Calculated properties

formula, symmetry, theory, Reuss-averaged bulk modulus B_R at room temperature (ML potential) [GPa]
Mo₂P₃, P6̄m2, "a learned potential, Reuss's bound at 300 K, on a structure that the potential relaxed and DFT didn't", 166.3
Ca₄Pd₇Ge₆, Im3̄m, "a learned potential, Reuss's bound at 300 K, on a structure that the potential relaxed and DFT didn't", 83.3
Sc2CSb, P63/mmc, "a learned potential, Reuss's bound at 300 K, on a structure that the potential relaxed and DFT didn't", 104.6
Li₂NiO₂, P3̄m1, "a learned potential, Reuss's bound at 300 K, on a structure that the potential relaxed and DFT didn't", 118.5
MgRh5Zn2B2, P4/mbm, "a learned potential, Reuss's bound at 300 K, on a structure that the potential relaxed and DFT didn't", 174.8
Hg₃Tl₄, I4̄3d, "a learned potential, Reuss's bound at 300 K, on a structure that the potential relaxed and DFT didn't", 26.5
LuPdAs, P-62m, "a learned potential, Reuss's bound at 300 K, on a structure that the potential relaxed and DFT didn't", 119
Y₃MgO, Pm3̄m, "PET-OMat, Reuss's bound at 300 K, on a structure that the potential relaxed and DFT didn't", 62.9
CaNd3O, Pm-3m, "PET-OMat, Reuss's bound at 300 K, on a structure that the potential relaxed and DFT didn't", 46.1
Li₄MnZr₂Br₁₂, Cmmm, "a learned potential, Reuss's bound at 300 K, on a structure that the potential relaxed and DFT didn't", 21.6
HfZr₅, P6̄2m, "a learned potential, Reuss's bound at 300 K, on a structure that the potential relaxed and DFT didn't", 98.6
Ca₂SmAlO₅, P4mm, "PET-OMat, Reuss's bound at 300 K (on a structure that the potential relaxed and DFT didn't)", 134
La3Ce2Ru3Al2, I213, "a learned potential, Reuss's bound at 300 K, on a structure that the potential relaxed and DFT didn't", 70.3
Nd₃Eu₃B₅O₁₅, P6₃mc, "a learned potential, Reuss's bound at 300 K, on a structure that the potential relaxed and DFT didn't", 96
LuRhPdGe₂, I4̄m2, "a learned potential, Reuss's bound at 300 K, on a structure that the potential relaxed and DFT didn't", 129.1
MgNiF4, Cmmm, "PET-OMat, Reuss's bound at 300 K (on a structure that the potential relaxed and DFT didn't)", 92
PaRh₂In, Fm3̄m, "PET-MAD, Reuss's bound at 300 K, on a structure that the potential relaxed and DFT didn't", 154
HfZr₂S, P6̄m2, "PET-OMAD, Reuss's bound at 300 K (on a structure that the potential relaxed and DFT didn't)", 101
La₇Lu, Fm3̄m, "a learned potential, Reuss's bound at 300 K, on a structure that the potential relaxed and DFT didn't", 30.5
Nb5B3C, Cmcm, "a learned potential, Reuss's bound at 300 K, on a structure that the potential relaxed and DFT didn't", 254.1
Zr₃C₂, Fddd, "a learned potential, Reuss's bound at 300 K, on a structure that the potential relaxed and DFT didn't", 165.5
SrRuPH, P4/nmm, "a learned potential, Reuss's bound at 300 K, on a structure that the potential relaxed and DFT didn't", 69.3
Zr₅Ir₃S, P6₃/mcm, "a learned potential, Reuss's bound at 300 K, on a structure that the potential relaxed and DFT didn't", 167.6